Task: estimate the r2SCAN with half a core hole result for an O atom (of a hydroxyl; neighbours Zn at 1.96 Å (which has 4 O), Zn at 2.02 Å (4 O), In at 2.52 Å (5 O); H at 0.963 Å; 0.96 Å from the defect) at interstitial H (charge +1; as a hydroxyl; nearest metals Zn at 2.6 Å, Zn at 2.6 Å and In at 3.1 Å) in a-InGaZnO4 at a low density of 4.75 g/cm³ (remark: such values missed their lab check; a learned potential made the glass).
Answer: E_onset(with defect) − E_onset(without defect) for the same atom's O K-edge absorption 3.21 eV and O K-edge absorption centroid shift relative to the same atom without the defect 1.31 eV